Calculated properties

CaNi5As3 (Cmcm, #63) by r²SCAN => interband ε_2 at 0.5 eV 65, interband ε_2 at 0.75 eV 42, interband ε_2 at 1 eV 36, interband ε_2 at 1.25 eV 29, interband ε_2 at 1.5 eV 23, interband ε_2 at 2 eV 18
AgAu6Ga2 (Amm2, #38) by r²SCAN => interband ε_2 at 0.5 eV 87, interband ε_2 at 0.75 eV 72, interband ε_2 at 1 eV 47, interband ε_2 at 1.25 eV 42, interband ε_2 at 1.5 eV 37, interband ε_2 at 2 eV 16
TaGeAs (P4/nmm) by r²SCAN => interband ε_2 at 3 eV 21, interband ε_2 at 5 eV 20
Y4ScRu5 (P4/mmm, #123) by r²SCAN => interband ε_2 at 3 eV 9.4, interband ε_2 at 5 eV 11
Ca3Mg2Zn2 (C2/m, #12) by r²SCAN => interband ε_2 at 0.5 eV 86, interband ε_2 at 0.75 eV 59, interband ε_2 at 1 eV 35, interband ε_2 at 1.25 eV 24, interband ε_2 at 1.5 eV 14, interband ε_2 at 2 eV 6.5
D0a TiCu3 by r²SCAN => interband ε_2 at 3 eV 13, interband ε_2 at 5 eV 8.0
Nb5Ga2Al (I4/mcm, #140) by r²SCAN => interband ε_2 at 0.5 eV 50, interband ε_2 at 0.75 eV 32, interband ε_2 at 1 eV 35, interband ε_2 at 1.25 eV 34, interband ε_2 at 1.5 eV 26, interband ε_2 at 2 eV 21
BaSrPd (C2/m, #12) by r2SCAN+rVV10 => interband ε_2 at 3 eV 5.9, interband ε_2 at 5 eV 3.0